Computed values

formula	symmetry	system	theory	RPBE adsorption energy of N [eV]
La₃DyC₈	P4/mmm, tetragonal	(110) slab	RPBE	-0.73